First-principles data

defect chalcopyrite CdGa2Se4, (100) facet, top layer Se, then Se and CdGa2 | r²SCAN+rVV10 | outer atoms move out from slab middle (Se) 0.17 Å